Simulation summary

At the r²SCAN+rVV10 level, tetragonal (P42/nmc) ZrO2 with Y on 12.5% of the cation sites and compensating vacancies on 3.12% of the O sites, with the dopants filling adjacent cation planes in turn, normal to the polar phase's a axis (unstrained Zr₂₈Y₄O₆₂ supercell) shows a shortest edge length of the pseudo-cubic unit cell of 5.112 Å, an intermediate pseudocubic lattice parameter of 5.140 Å and a max(apc, bpc, cpc) of 5.174 Å.
At the r²SCAN+rVV10 level, Sc-doped tetragonal (P42/nmc) Hf₀.₅Zr₀.₅O₂ with Sc on 12.5% of cation sites and compensating vacancies on 3.12% of O sites (epitaxial constraint: polar phase (111), biaxial strain -2%, orientation of lowest energy for this phase, 1 SQS, Hf₁₄Zr₁₄Sc₄O₆₂) (remark: not checked against measurements) shows a shortest edge length of the pseudo-cubic unit cell of 5.048 Å, an intermediate pseudocubic lattice parameter of 5.052 Å and a max(apc, bpc, cpc) of 5.127 Å.
At the DFT-LDA level, polar orthorhombic (Pca21) Hf₀.₅Zr₀.₅O₂ with Al on 6.25% of the cation sites and compensating vacancies on 1.56% of the O sites (epitaxial constraint: polar phase (111), biaxial strain 0%, orientation of lowest energy for this phase, 1 SQS, Hf₁₅Zr₁₅Al₂O₆₃) (remark: not checked against measurements) shows a shortest edge length of the pseudo-cubic unit cell of 4.983 Å, an intermediate pseudocubic lattice parameter of 4.993 Å and a max(apc, bpc, cpc) of 5.178 Å.
At the HSE06 hybrid DFT level, monoclinic (P21/c) ZrO2 with Dy on 12.5% of the cation sites and compensating vacancies on 3.12% of the O sites (stress-free, one quasi-random Zr28Dy4O62 cell) (remark: not checked against measurements) shows a shortest edge length of the pseudo-cubic unit cell of 5.195 Å, an intermediate pseudocubic lattice parameter of 5.225 Å and a max(apc, bpc, cpc) of 5.348 Å.
According to r2SCAN meta-GGA, antipolar o-Hf₀.₅Zr₀.₅O₂ (Pbca) containing 6.25% Gd and 3.12% Ce on a cation basis plus compensating V_O on 1.56% of the O sublattice (fully relaxed Zr₁₅Hf₁₄Gd₂CeO₆₃ supercell, one special quasi-random structure) (remark: not checked against measurements) has a shortest edge length of the pseudo-cubic unit cell of 5.066 Å, an intermediate pseudocubic lattice parameter of 5.127 Å and a max(apc, bpc, cpc) of 5.270 Å.
According to r2SCAN meta-GGA, Ca-doped tetragonal (P42/nmc) ZrO₂ with Ca on 9.38% of cation sites and compensating vacancies on 4.69% of O sites (fully relaxed Zr₂₉Ca₃O₆₁ supercell, one special quasi-random structure) (remark: not checked against measurements) has a shortest edge length of the pseudo-cubic unit cell of 5.117 Å, an intermediate pseudocubic lattice parameter of 5.137 Å and a max(apc, bpc, cpc) of 5.172 Å.
According to r2SCAN meta-GGA, non-polar orthorhombic HfO₂ (space group Pbcn) (pinned to the (111) surface mesh of the polar phase at +3% biaxial strain, own lowest-energy film orientation) (remark: not checked against measurements) has a shortest edge length of the pseudo-cubic unit cell of 5.010 Å, an intermediate pseudocubic lattice parameter of 5.222 Å and a max(apc, bpc, cpc) of 5.591 Å.
At the r²SCAN+rVV10 level, Hf₀.₅Zr₀.₅O₂ with the antipolar Pbca structure (epitaxial constraint: polar phase (001), biaxial strain +1%, orientation of lowest energy for this phase, 1 SQS, Hf₁₆Zr₁₆O₆₄) (remark: not checked against measurements) shows a shortest edge length of the pseudo-cubic unit cell of 4.975 Å, an intermediate pseudocubic lattice parameter of 5.090 Å and a max(apc, bpc, cpc) of 5.303 Å.
According to HSE06 hybrid DFT, tetragonal (P42/nmc) Hf₀.₅Zr₀.₅O₂ co-doped with 6.25 at.% Y and 6.25 at.% Ta (cation basis) (fully relaxed Hf₁₄Zr₁₄Y₂Ta₂O₆₄ supercell, one special quasi-random structure) (remark: not checked against measurements; the tetragonal cell is distorted, and is tetragonal only on average) has a shortest edge length of the pseudo-cubic unit cell of 5.087 Å, an intermediate pseudocubic lattice parameter of 5.087 Å and a max(apc, bpc, cpc) of 5.239 Å.
At the r²SCAN+rVV10 level, tetragonal (P42/nmc) Hf₀.₅Zr₀.₅O₂ doped with 6.25 at.% Ti (cation basis) (epitaxial constraint: polar phase (001), biaxial strain -3%, orientation of lowest energy for this phase, 1 SQS, Hf₁₅Zr₁₅Ti₂O₆₄) (remark: not checked against measurements) shows a shortest edge length of the pseudo-cubic unit cell of 4.868 Å, an intermediate pseudocubic lattice parameter of 5.086 Å and a max(apc, bpc, cpc) of 5.268 Å.
According to r2SCAN meta-GGA, antipolar orthorhombic (Pbca) ZrO₂ doped with 6.25 cat.% Gd, charge-compensated by oxygen vacancies on 1.56% of the O sites (epitaxial constraint: polar phase (001), biaxial strain -1%, orientation of lowest energy for this phase, 1 SQS, Zr₃₀Gd₂O₆₃) (remark: not checked against measurements) has a shortest edge length of the pseudo-cubic unit cell of 5.048 Å, an intermediate pseudocubic lattice parameter of 5.153 Å and a max(apc, bpc, cpc) of 5.239 Å.
At the DFT (PBEsol) level, antipolar orthorhombic (Pbca) HfO₂ doped with 6.25 cat.% B, charge-compensated by oxygen vacancies on 1.56% of the O sites (fully relaxed Hf₃₀B₂O₆₃ supercell, one special quasi-random structure) (remark: not checked against measurements) shows a shortest edge length of the pseudo-cubic unit cell of 5.025 Å, an intermediate pseudocubic lattice parameter of 5.028 Å and a max(apc, bpc, cpc) of 5.201 Å.
According to DFT (PBEsol), the P21/c monoclinic phase of HfO₂ with Ti dopants occupying 3.12% of cation sites (fully relaxed Hf₃₁TiO₆₄ supercell, one special quasi-random structure) (remark: not checked against measurements) has a shortest edge length of the pseudo-cubic unit cell of 5.089 Å, an intermediate pseudocubic lattice parameter of 5.167 Å and a max(apc, bpc, cpc) of 5.266 Å.
According to DFT (PBEsol), Gd-doped tetragonal (P42/nmc) HfO₂ with Gd on 6.25% of cation sites and compensating vacancies on 1.56% of O sites (epitaxial constraint: polar phase (111), biaxial strain +2%, orientation of lowest energy for this phase, 1 SQS, Hf₃₀Gd₂O₆₃) (remark: not checked against measurements; the tetragonal cell is distorted, and is tetragonal only on average) has a shortest edge length of the pseudo-cubic unit cell of 5.096 Å, an intermediate pseudocubic lattice parameter of 5.107 Å and a max(apc, bpc, cpc) of 5.200 Å.
At the DFT (PBEsol) level, Sr-doped tetragonal (P42/nmc) HfO₂ with Sr on 3.12% of cation sites and compensating vacancies on 1.56% of O sites (epitaxial constraint: polar phase (111), biaxial strain +1%, orientation of lowest energy for this phase, 1 SQS, Hf₃₁SrO₆₃) (remark: not checked against measurements; the tetragonal cell is distorted, and is tetragonal only on average) shows a shortest edge length of the pseudo-cubic unit cell of 5.090 Å, an intermediate pseudocubic lattice parameter of 5.102 Å and a max(apc, bpc, cpc) of 5.161 Å.
At the r²SCAN+rVV10 level, Y-P co-doped m-Hf₀.₅Zr₀.₅O₂ (P21/c), 9.38 cat% Y and 9.38 cat% P (fully relaxed Hf₁₃Zr₁₃Y₃P₃O₆₄ supercell, one special quasi-random structure) (remark: not checked against measurements; a more distorted form of the stress-free monoclinic phase is lower) shows a shortest edge length of the pseudo-cubic unit cell of 5.122 Å, an intermediate pseudocubic lattice parameter of 5.165 Å and a max(apc, bpc, cpc) of 5.363 Å.